* ordered Ge₀.₁Si₀.₉ (#160), Al atom occupying a Si lattice site (Al_Si) (site 9 of 9), 1/36 substitution: DFT (PBE) (remark: doubtful: it includes the strain energy of another functional's geometry) substitution energy 0.89 eV
* InGaTe2 (R-3m), Ge substituting for Ga, 1 in 7: DFT (r2SCAN) substitution energy 0.50 eV
* ordered WSe₁.₅Te₀.₅ (#8), vanadium atom occupying a W lattice site (site 1 of 3), 1/8 substitution: r2SCAN+rVV10 substitution energy -0.48 eV
* cubic Ag₂O, F atom occupying an O lattice site (F_O), 1/8 substitution: SevenNet-l3i5 (machine-learned potential) substitution energy -0.36 eV